Computed values

| Formula | Space group | Case | Theory | Remark | Result |
|---|---|---|---|---|---|
| Sc₃Pt₂(10-10) | P-3m1, #164 | 11.8 Å film | r2SCAN | - | mean distance to the nearest neighbour 2.696 Å; distance between the film's outermost nuclei 10.31 Å; shortest distance between two atoms 2.635 Å |
| ordered Mg₀.₅Zn₀.₅Se | Pmc2₁, #26 | P substitutional on Se (P(Se)) (site 2 of 2), 1 in 16 | DD-RSH-CAM | - | computed widest gap near the Fermi level 1.760 eV; computed gap between filled and empty levels 1.661 eV; net spin moment of the cell 1 μB; largest spin moment on one atom 0.315 μB |
| Ta₂Nb₁₀Sn₃As | Pmmm, #47 | Sb substitutional on Sn (Sb(Sn)) (next to 12 Nb), 1 in 6 | r2SCAN+SOC | doubtful: it includes the strain energy of another functional's geometry | substitution energy -0.54 eV |
| Pt₆Pd₂Cu | P-6m2, #187 | Ir substitutional on Pt (Ir(Pt)) (next to 3 Pd and 9 Pt), 4.17% Ir | MN12-SX | doubtful | density of states within about 0.4 eV of the Fermi level 0.652 states/eV per atom |